DFT results

We ran r²SCAN with HSE06 band edges on Zr2Si/Si (001), with segregated Te (remark: this method failed its lab check) and found that its Schottky barrier Φ_n is 0.34 eV and its Schottky barrier Φ_p is 0.78 eV.
We ran r²SCAN+rVV10 with HSE06 band edges on Co (0001)/brookite-structured TiO2 (110) and found that its Schottky barrier Φ_n is 0.44 eV.